Calculated properties

Gd2FeCo2 in Immm
functional: DFT-r2SCAN
average Bader volume of Gd: 18.6 Å³
average Bader volume of Fe: 18.0 Å³
average Bader volume of Co: 18.5 Å³

Sc3Fe4Ge2Si2 in Immm
functional: DFT-r2SCAN
Fermi-level density of states: 0.62 per eV per atom